We ran RPBE//rev-vdW-DF2 on the iridium (111) surface with adsorbed CHC (slab area 1.03 × 10⁻¹⁴ cm² per cell) (remark: the surface itself rearranges; at best metastable in rev-vdW-DF2; lies above a mixture of thinner and denser layers in rev-vdW-DF2) and found that its mean reaction energy per adsorbate for forming the adlayer from CH4(g) and H2(g), at 7.8 nm⁻² is 4.08 eV.
We ran rev-vdW-DF2//r2SCAN+rVV10 on Co(CO)3(NO) adsorbed on amorphous SiO2 with 4.1 OH per nm² (coverage 0.69 per nm², intact) (remark: the same calculation in r2SCAN+rVV10 missed its lab check; one small patch, and a learned potential made the glass; the surface is metastable, as it has a lower form) and found that its adsorption energy (negative if bound) is -0.57 eV.
When Pca2₁ ZrO2 with 6.25% Ge on the cation sites (single-domain (001) epitaxial film at -3% in-plane biaxial strain, single Zr30Ge2O64 SQS, 1 ∥ long axis, 3 ∥ polarization defined relative to the fluorite phase) is calculated with r2SCAN meta-GGA (remark: not checked against measurements), the e33 is -0.73 C/m2, the e31 is -1.32 C/m2, the e32 is -2.46 C/m2, the e15 is -0.11 C/m2 and the e24 is 0.97 C/m2.
When wurtzite AlN alloyed with Y at 16.7% of the cation sites (relaxed lattice parameters and positions (zero stress), one Al40Y8N48 SQS, no configurational averaging) is calculated with r2SCAN+rVV10, the mean Z* of Al normal to the c axis is 2.57 e, the mean Z*33 of Al (3 ∥ c) is 2.70 e, the mean Z* of Y normal to the c axis is 3.21 e, the mean Z*33 of Y (3 ∥ c) is 3.41 e, the mean Z* of N normal to the c axis is -2.68 e and the mean Z*33 of N (3 ∥ c) is -2.82 e.
We ran HISS on interstitial C near the SiO2/4H-SiC interfaces on both polar faces (3.3 Å into the amorphous SiO2 from interface 1, the Si face, (0001), of 4H-SiC against SiO2, bonded to 1 O + 1 Si at charge +2, bonded to 1 O + 2 Si at charge -2, Fermi level at the VBM of 4H-SiC, against graphite) (remark: one site in one model; not checked against measurements) and found that its formation energy of the +1 charge state is 3.87 eV.
We ran r2SCAN meta-GGA on a free-standing (010) nanofilm (thickness 0.41 nm) of orthorhombic TiSi2 (space group Fddd) (a < b < c setting, 6 atomic planes, Si-terminated top and bottom, as-cut spacing of 0.72 Å to the next Ti plane, 300 K, I ∥ [10-1]) (remark: not checked against measurements; partly reconstructed from the ideal cut; very sensitive to the Fermi level) and found that its G_ball/W is 1.27 G₀/nm, its conductance per unit cross-section in the ballistic limit is 0.239 ×10¹⁵ S/m², its (G_bal/A)/(G_bal/A)_bulk is 0.411 and its conductivity relative to bulk at the same constant relaxation time is 0.172.
When an isolated Y⁰–Sb⁰ atom pair (lowest-energy state found, with respect to the isolated atoms) is calculated with scalar-relativistic CCSD(T) (remark: not checked against measurements), the pair potential V(r) at r = 1.5 Å is 36.47 eV, the pair potential V(r) at r = 1.8 Å is 11.00 eV, the pair potential V(r) at r = 2 Å is 3.820 eV, the pair potential V(r) at r = 2.2 Å is -0.006 eV and the pair potential V(r) at r = 2.4 Å is -1.669 eV.
We ran ωB97M(2)//PBE0-D3(BJ) on the gas-phase reaction SbH2(NEtMe) → SbH + HNEtMe (remark: not checked against measurements) and found that its enthalpy change of the reaction at 298 K is 76.3 kJ/mol.
When substitutional Ni on the N site (Ni_N) in freestanding monolayer h-BN is calculated with HSE06 hybrid DFT, the stable charge state at midgap Fermi level is 0.00 e, the upper limit of the stable charge-state range is 1 e and the stable charge state, min. is -1 e.
When imidazole adsorbed on clean Cu(111) (0.88 nm² supercell, gas pressure 10 Pa) is calculated with transition-state theory on r2SCAN+rVV10, the log10 of the fractional coverage of physisorbed or chemisorbed intact molecules in equilibrium with the gas at 250 °C, not counting reactions is -3.3.
When an O atom (bonded to 2 In, 1 Ga and 1 Zn; 3.45 Å from the defect) at an O vacancy (charge 0; the missing O was bonded to 1 In and 3 Zn; nearest metals In at 1.6 Å, Zn at 1.8 Å, Zn at 2.2 Å, Zn at 2.6 Å and In at 3.2 Å) in a-InGaZnO4 is calculated with LAK on r2SCAN geometries (remark: such values missed their lab check; a learned potential made the glass), the C_Q(¹⁷O) is -2.17 MHz.
When the gas-phase dissociative electron attachment e⁻ + Ru(Me-amd)(CO)2 → Ru(CO)2⁻ + Me-amd (Me-amd: N,N'-dimethylacetamidinato) is calculated with PBE0-D3(BJ)//ωB97X-D3(BJ) (remark: not checked against measurements), the thermochemical onset at 0 K is 2.59 eV.